Crystal; Space group; Functional; Average volume per atom [A^3/atom]
SnCoFe2; F-43m; r²SCAN; 13.3
Fe4MnSi3; Amm2; r²SCAN; 11.6
MgLi2Cl4; Imma; r²SCAN+rVV10; 19.8
Ta2Cr2C3; C2/m; r²SCAN; 11.1